DFT results

## LaScTiIr2 (space group I-4m2), (100) surface plane, film thickness 6.4 Å
vdW-DF results
remark: doubtful: it includes the strain energy of another functional's geometry
surface energy per unit area: 1.55 J m⁻²

## Lu2Au2Sn (space group P42/mnm), (101) surface plane, film thickness 10.5 Å
r2SCAN meta-GGA results
surface energy per unit area: 1.11 J m⁻²

## CsNa2Bi (space group Fm-3m), (110) surface plane, film thickness 8.6 Å
r2SCAN meta-GGA results
surface energy per unit area: 0.31 J m⁻²

## In2AlAs3 (space group C2), (100) surface, 12.6 Å film
r2SCAN meta-GGA results
surface energy per unit area: 0.69 J m⁻²